- SrGa2S4 (Cccm), electrons: HSE06 with spin–orbit coupling highest power factor normalised by the relaxation time at room temperature 6.9 ×10¹⁰ W/(m K² s), highest power factor normalised by the relaxation time at 600 K 19 ×10¹⁰ W/(m K² s), highest power factor normalised by the relaxation time at 900 K 29 ×10¹⁰ W/(m K² s)